Simulation summary

1. amorphous oxide of In and Ga in the atomic ratio 1:2, In atom (with a share of the trapped electrons; neighbours O at 2.08, 2.15, 2.37 and 2.37 Å; nearest metal In at 2.86 Å; 4.79 Å from the defect) at interstitial H (charge -1; as a hydroxyl; nearest metals Ga at 2.5 Å, Ga at 2.5 Å, Ga at 2.5 Å, Ga at 2.6 Å and In at 2.8 Å): r2SCAN (remark: a learned potential made the glass; metals trap two of the electrons, and in HSE06 such forms are almost never as stable as charge +1; includes a lasting rearrangement of the glass) change in atomic-sphere s occupancy Δns (same atom, with the defect minus without) 0.13
2. aminated monoclinic HfO₂(001) covered with bridging NH₂ (3.8 per nm²) and bridging OH (3.8 per nm²), band of the bend of NH bonded to three Hf (mixed with the twist of NH2 bonded to two Hf; bend of OH bonded to three Hf; the lower in wavenumber of 2 such; 2 modes per cell) at the reacting site after the step N-H* + HfCl4 → N-HfCl3* + HCl, 1.1 nm² cell: r2SCAN+rVV10 (remark: such values missed their lab check in r2SCAN+rVV10; the product may have lower forms) intensity-weighted band center in the harmonic approximation 711 cm-1
3. amorphous 5:1:3 indium-gallium-zinc oxide, O atom (bonded to 2 In and 2 Zn; 2.84 Å from the defect) at interstitial H (charge -1; as H on metal; nearest metals Zn at 1.7 Å, In at 1.9 Å, Zn at 2.6 Å, In at 3.2 Å and In at 3.3 Å): r2SCAN (remark: such values missed their lab check; a learned potential made the glass; usually not the lowest form at this charge; includes a lasting rearrangement of the glass) ¹⁷O quadrupole coupling constant (C_Q) 2.51 MHz, quadrupolar asymmetry 0.64
4. 6-layer WS₂ with the layer registry AbA/BcB/CaC/BcB/CaC/AbA, sites lettered from the bottom, anions in capitals: r2SCAN+rVV10 (remark: not checked against measurements) Γ-point valence band edge referenced to the upper vacuum level -5.381 eV, share of the VBM partial charge density in layer 1 from the bottom 2 %, share of the VBM partial charge density in layer 2 from the bottom 12 %, share of the VBM partial charge density in layer 3 from the bottom 27 %, share of the VBM partial charge density in layer 4 from the bottom 29 %, share of the VBM partial charge density in layer 5 from the bottom 24 %
5. amorphous oxide of Ga and Zn in the atomic ratio 1:2, Ga atom (neighbours O at 1.84, 1.86 and 1.91 Å; H at 1.58 Å; nearest metal Zn at 2.96 Å; 1.58 Å from the defect) at an O vacancy holding one H (charge +1; as H on metal; the missing O was bonded to 1 Ga and 3 Zn; nearest metals Ga at 1.7 Å, Zn at 2.2 Å, Zn at 2.3 Å, Zn at 2.6 Å and Zn at 3.4 Å): r2SCAN ΔSCF (remark: not checked against measurements; a learned potential made the glass; without the cell's charged background, about 0.2 eV higher per unit of positive charge) Ga 2p core-level shift (CLS) from the mean Ga binding energy in the pristine film 0.04 eV
6. amorphous In-Ga-Zn oxide (In:Ga:Zn = 1:3:6), H atom (neighbours Ga at 1.69 Å (which has 3 O), Zn at 1.76 Å (3 O); nearest O at 2.62 and 2.73 Å) at an O vacancy holding one H (charge 0; as H on metal; the missing O was bonded to 1 In, 1 Ga and 2 Zn; nearest metals Ga at 1.9 Å, Zn at 2.0 Å, Zn at 2.3 Å, In at 2.8 Å and Ga at 3.6 Å): r2SCAN (remark: not checked against measurements; a learned potential made the glass; it may ionize in a larger cell; this form is never the stable one in HSE06) isotropic part of the ¹H hyperfine tensor 13.7 MHz, principal value of A(¹H) with the smallest magnitude 11.3 MHz, principal value of A(¹H) with the second-largest magnitude 11.5 MHz, ¹H A-tensor principal value (largest by absolute value) 18.3 MHz
7. amorphous In-Zn oxide (In:Zn = 1:3), O vacancy holding one H (charge 0; as H on metal; the missing O was bonded to 1 In and 3 Zn; nearest metals Zn at 1.6 Å, In at 2.1 Å, Zn at 2.1 Å, Zn at 2.1 Å and Zn at 3.1 Å): HSE06 on r2SCAN geometries (remark: not checked against measurements; a learned potential made the glass; it may ionize in a larger cell; this form is never the stable one in HSE06) In, Ga and H hyperfine-induced ESR width (SD of the full spectrum about its centre) 96.3 mT, root-mean-square width of the entire electron spin resonance spectrum arising from indium, gallium and hydrogen hyperfine interactions (neglecting the nucleus that broadens it most) 3.7 mT, participation ratio P of the spin distribution (~150-atom cell, whole cell = 1) 0.080
8. amorphous In-Ga-Zn oxide (In:Ga:Zn = 5:1:6), In atom (with a share of the trapped electrons; neighbours O at 2.11, 2.14, 2.20 and 2.38 Å; nearest metal Ga at 2.75 Å; 5.27 Å from the defect) at interstitial H (charge -1; as a hydroxyl; nearest metals Zn at 2.4 Å, Zn at 2.4 Å, Zn at 2.4 Å, Ga at 2.6 Å and In at 2.7 Å): LAK on r2SCAN geometries (remark: such values missed their lab check, which had only other elements; a learned potential made the glass; it may ionize in a larger cell; metals trap two of the electrons, and in HSE06 such forms are almost never as stable as charge +1; includes a lasting rearrangement of the glass) ¹¹⁵In quadrupole coupling C_Q (eQV_zz/h) 85 MHz, quadrupolar asymmetry 0.54
9. amorphous In-Ga-Zn oxide (In:Ga:Zn = 1:4:1), In atom (with a share of the trapped electrons; neighbours O at 2.15, 2.16, 2.19, 2.39 and 2.43 Å; nearest metal In at 2.84 Å; 3.07 Å from the defect) at interstitial H (charge -1; as a hydroxyl; nearest metals Zn at 2.7 Å, In at 2.7 Å, In at 3.1 Å, Zn at 3.2 Å and Ga at 3.3 Å): r2SCAN ΔSCF (remark: not checked against measurements; a learned potential made the glass; metals trap two of the electrons, and in HSE06 such forms are almost never as stable as charge +1; without the cell's charged background, about 0.2 eV higher per unit of positive charge) In 3d core-level shift (CLS) from the mean In binding energy in the pristine film -0.18 eV
10. Al(CH₃)₂Cl(a) → Al(CH₃)₂(a) + Cl(a) on Al-terminated Al₃Ta(110) predosed to a coverage of 17.9 Ta atoms/nm², 1.4 nm² cell: r2SCAN+rVV10//rev-vdW-DF2 (remark: the same calculation in rev-vdW-DF2 missed its lab check on clean surfaces' barriers; the clean surface was searched harder than the layer; no saddle was found on the path; the clean surface's value is doubtful) difference in the proposed energy profile's maximum, precovered minus clean surface, with the gas phase as energy zero -2.81 eV
11. interstitial O in amorphous Ga-Zn oxide (Ga:Zn = 1:1), at a site where it rests at charge 0 as a peroxide ion, with O bonded to Ga at 1.92 Å, Ga at 1.93 Å, and O bonded to Zn at 2.04 Å, Zn at 2.13 Å, Fermi level at the conduction band minimum, against ½O2: HSE06 (remark: a learned potential made the glass; not checked against measurements, and a related check on crystals missed; a single hole may be bound too weakly; one site in one model; may include the glass's own relaxation; a lower form of another sort isn't counted) formation energy in charge state -1 0.22 eV
12. the intermediate in the aqueous oxidation of the Si-Si bond of Si(OH)3-SiH2SiH3 (a cluster model of silicon) by H2O2, 3 further explicit waters, etchant at 1 mol/L, multistep oxidation; at this point: adduct: B3LYP-D4/C-PCM Si–Si_LG distance (LG: leaving group) 2.371 Å
13. Si dangling bond with two Si and one O back-bonds near the SiO₂/Si(001) interface (model 3), 0.7 Å into the Si from interface 2, total charge 0, reaction: Si-H + HF → Si-F + H2: r2SCAN+rVV10 (remark: one path at one site in one model; an end point may not be fully relaxed; the path dips below its end; the products have a lower arrangement; not checked against measurements) backward barrier 1.45 eV, reaction energy ΔEr (EFS − EIS) -0.24 eV
14. B-doped silica glass with B/Si = 4/15 (simulated as Si₃₀B₈O₇₂), reaction Si-O + HCl → Si-Cl + H-O of one molecule with one Si-O bond, at one 1.62 Å bond picked for a low transition state, with the attacked Si bonded to 4 O, and the leaving O to 1 B and 1 Si at an angle of 136° to the bond: r2SCAN+rVV10 (remark: this method missed its lab check on reaction energies; the glass is a bond-switching model) ΔEr with respect to the isolated gas molecule and the empty glass host (exothermic if < 0) 0.05 eV
15. ZrHfO₄ (Pc), Co incorporated on the Hf sublattice, polar orthorhombic phase, Hf and Zr in alternate (001) planes, charge -2, spin 3/2, about C1 symmetry, nucleus: O with 1 Hf at 2.09 Å, 2 Zr at 2.11 to 2.19 Å and 1 Co at 2.26 Å, 2.26 Å from the atom with the most spin: HSE06 ¹⁷O isotropic hyperfine coupling constant -8.89 MHz, anisotropic part b of the ¹⁷O hyperfine interaction (A∥ = a_iso + 2b) -2.32 MHz, integrated spin magnetization in the atom's Voronoi volume 0.028 electrons, PAW-sphere s spin population of the atom 0.003 electrons, net p-electron spin within the atom's projector augmented-wave sphere 0.023 electrons
16. CH₃N(CH₃)CH₂C(CH₃)O adsorbate on the NiAl(110) slab with mixed Al–Ni termination and a pre-existing O adlayer of 6.4 atoms/nm², 0.94 nm² cell: rev-vdW-DF2 (remark: this method missed its lab check on clean surfaces; the surface itself rearranges; the layer rearranges into a higher form than its reference, and a lower one may exist; the search may have missed a lower arrangement of the layer) adsorption energy, with more negative values meaning stronger binding -2.03 eV, shift in adsorption energy vs. the clean surface (positive if weaker) -0.44 eV
17. W(NtBu)2(NMe2)2 adsorbed on bare Cu2O(111), coverage 0.81 per nm², intact: r2SCAN+rVV10 d_min(W_ads-O_surf) 2.12 Å, d_min(N_ads-Cu_surf) 1.93 Å, maximum change in W–N bond length upon adsorption 0.253 Å, maximum change in C–N bond length upon adsorption 0.033 Å, maximum change in C–H bond length upon adsorption 0.012 Å
18. the aqueous cleavage of the Si-O bond of Si(OH)2-O in the ring Si(OH)2O(SiH2O)2 (a cluster model of strained SiO2) by H3PO4 with H3O⁺, 3 further explicit waters, etchant at 1 mol/L, its parts already together, associative path: ωB97M-V/C-PCM//B3LYP-D4 (remark: this method missed its lab check) Gibbs energy change ΔG for forming the prereaction complex from the separated reactants at 25 °C 41.8 kJ/mol, Gibbs free energy of the first transition state (Si-O bond formation) relative to the separated reactants at 25 °C 72.3 kJ/mol, G_rel of the 1st intermediate (adduct, T = 25 °C, referenced to separated reactants) 54.5 kJ/mol, ΔG(TS2, 2 H transfers) vs. separated reactants at 25 °C 75.9 kJ/mol, ΔG(separated reactants → adduct Int2) at 25 °C 68.9 kJ/mol, ΔG(separated reactants → TS3, 25 °C) for Si–O cleavage coupled with 2 H transfers 66.5 kJ/mol
19. amorphous InGaZnO₄ with 6.9 OH/nm², band of the O-H stretch of OH bonded to Ga (one mode per cell) at the reacting site before the step O-AlCl2* + H2O → O-AlCl(OH)* + HCl (earlier: AlCl3 monomer binds at O-H and loses Cl as HCl), 1.2 nm² cell: r2SCAN+rVV10 (remark: one small patch, and a learned potential made the glass) mean bond length ⟨r⟩ of the stretching bonds 0.962 Å, bond-parallel Cartesian force constant k∥ between the two bonded atoms 50.0 eV/Å²
20. amorphous oxide of In and Ga in the atomic ratio 3:1, O atom (bonded to 2 In and 1 Ga; 3.50 Å from the defect) at interstitial H (charge -1; as a hydroxyl; nearest metals In at 2.6 Å, In at 2.6 Å, In at 3.0 Å, In at 3.0 Å and Ga at 3.2 Å): HSE06 on r2SCAN geometries (remark: such values missed their lab check; a learned potential made the glass; it may ionize in a larger cell; metals trap two of the electrons, and in HSE06 such forms are almost never as stable as charge +1; includes a lasting rearrangement of the glass) ¹⁷O quadrupole coupling constant (C_Q) 4.34 MHz
21. HCOOH* → HCOO* + H* on Ru(0001) precovered with 5.9 CO/nm², 1.02 nm² cell: harmonic transition-state theory on rev-vdW-DF2 (remark: this method missed its lab check on clean surfaces' barriers; any barrier to entering the layer is left out) log10 of the reactive sticking probability at 300 °C, assuming no blocking by the layer 0.0
22. hexagonal La₂O₃ (P3̄m1), Ge incorporated on the La sublattice, charge -2, spin 1/2, about C1 symmetry, nucleus: Ge with 2 O at 1.94 to 1.98 Å and 1 La at 3.25 Å, part of the defect and with the most spin: HSE06 (remark: this charge is never the stable one; the isotropic part lacks core polarization) ⁷³Ge hyperfine principal value A1 (ordered by increasing magnitude) -6.43 MHz, intermediate-magnitude principal value of the ⁷³Ge hyperfine tensor 71.6 MHz, germanium-73 hyperfine interaction along the principal axis of strongest coupling 74.1 MHz
23. wurtzite ZnO (P6₃mc), Si incorporated on the Zn sublattice adjacent to Mg incorporated on the Zn sublattice, charge +2, Cs symmetry: PBEsol at r2SCAN's lattice (remark: further local modes may be missing) average Si–O bond length over 4 bonds to the defect Si 1.675 Å, average Mg–O bond length over 3 bonds to the defect Mg 1.957 Å
24. Al-vacancy defect near the interface of pseudomorphically strained Al₀.₅Ga₀.₅N on GaN(0001), 4.1 Å into the Al0.5Ga0.5N from interface 1, the Ga face, (0001), of GaN against Al0.5Ga0.5N, at a site bonded to 4 N: r2SCAN (remark: one site in one model; a metastable level in HSE06; a broken-symmetry spin state; the same calculation in HSE06 missed its lab check) +1/0 CTL relative to the GaN VBM 0.03 eV
25. pristine platinum (111) substrate, surface Pt atom (bonded to 9 Pt, and to Mo of the adsorbate; 0.1 Å above the adsorbate-free surface's top heavy atom) beside the adsorbed product of the step MoOCl4 → MoOCl3* + Cl*, coverage 0.94 per nm²: PBEsol ΔSCF on r2SCAN+rVV10 geometries (remark: its lab check passed, but had no case like this; the program warned about the relaxation's electronic state; the product may have lower forms) Pt 4f7/2 binding energy (referenced to the Fermi level, calibrated to one measured line) 71.41 eV, EB(Pt 4f7/2) − EB(substrate Pt 4f7/2) 0.35 eV
26. an extra Rh atom in amorphous MgSiO3, charge +1, mean over cells: HSE06 on r2SCAN geometries (remark: not checked against measurements; a learned potential made the glass; the glass settles at the lowest site, which raises the barrier) migration barrier over 10 Å from the lowest-energy site 2.35 eV
27. MoF₆(a) → MoF₅(a) + F(a) on Si-terminated Mo₃Si(110) predosed to a coverage of 14.8 H atoms/nm², 1.35 nm² cell: harmonic transition-state theory on r2SCAN+rVV10//rev-vdW-DF2 (remark: the same calculation in rev-vdW-DF2 missed its lab check on clean surfaces' barriers; may be too fast, as any rise to the separated fragments isn't counted) log10(k1/s⁻¹), forward step, T = 200 °C 8.9, log10(k1/s⁻¹), forward step, T = 300 °C 9.5, log10(k1/s⁻¹), forward step, T = 400 °C 10.0
28. V_O carrying 2 extra H atoms near the SiO₂ interface with the polar faces of GaN, 1.4 Å into the amorphous SiO2 from interface 2, the N face, (000-1), of GaN against SiO2: r2SCAN (remark: one site in one model; a metastable level in HSE06; the passivant doesn't stay bonded at the defect; the defect moves or rebonds away from this site; includes a wider rearrangement of the stack; the same calculation in HSE06 missed its lab check) +3/+2 CTL relative to the GaN VBM 0.51 eV
29. bare tetragonal SrTiO3(001), TiO2-ended, recoil ejection of Sr from the surface, kick along the outward normal to the Sr atom, which has 12 Sr-O bonds to the surface and lies 1.85 Å below the highest atom, 1.21 nm² cell at 0 K, one trajectory after a recoil of 21.69 eV: r2SCAN molecular dynamics force pulling the Sr atom back toward the surface at 139.5 fs 1.37 eV/Å, force pulling the Sr atom back toward the surface at 160.5 fs 0.92 eV/Å, force pulling the Sr atom back toward the surface at 184.5 fs 0.38 eV/Å
30. F⁻-assisted Si–Ge bond oxidation by H₂O₂ in water for the Si(GeH₃)₃-GeH₃ cluster model of SiGe, 3 further explicit waters, etchant at 1 mol/L, its parts already together, multistep oxidation: ωB97M-V/SMD//B3LYP-D4 (remark: this method missed its lab check) relative electronic energy of the pre-reactive complex (separated reactants set to zero) -26.0 kJ/mol, electronic energy of TS1 (Si–O bond formation and 2 H transfers) relative to the separated reactants 37.8 kJ/mol, Eel(adduct intermediate) − Eel(separated reactants) 29.8 kJ/mol, ZPE-uncorrected electronic energy of TS2 relative to separated reactants, Ge-O forming, Si-Ge and O-O breaking plus H transfer 76.3 kJ/mol, electronic energy of the product complex relative to the isolated reactants -426.7 kJ/mol
31. non-crystalline Al₂SiO₅, reaction Al-O + HCl → Al-Cl + H-O of one molecule with one Al-O bond, at one 1.92 Å bond picked for a low transition state, with the attacked Al bonded to 5 O, and the leaving O to 3 Al at angles of 124° and 127° to the bond, at the transition state: r2SCAN+rVV10 (remark: a learned potential made the glass) imaginary frequency ν‡ with the rest of the glass network frozen 196 cm-1, Al–O distance for the scissile bond (attacked to departing atom) 2.14 Å, distance from the molecule-derived Cl to the attacked Al site 2.61 Å, distance d(Cl–H) between the molecule's Cl and the H being transferred 1.36 Å, distance between the leaving O and the transferred H 1.58 Å
32. amorphous oxide of In and Ga in the atomic ratio 1:5, Ga atom (bonded to 4 O and 1 H; to 5 O without the defect; 1.90 Å from the defect) at an O vacancy holding two H (charge 0; as two H on metals; the missing O was bonded to 3 Ga; nearest metals Ga at 2.0 Å, Ga at 2.1 Å, Ga at 2.5 Å, Ga at 3.4 Å and In at 3.5 Å): r2SCAN (remark: not checked against measurements; a learned potential made the glass; with the core hole its sign may differ) initial-state ΔBE(Ga 1s) vs. the Ga mean in the defect-free film 0.60 eV, initial-state ΔBE(Ga 1s) vs. the same atom without the defect 0.30 eV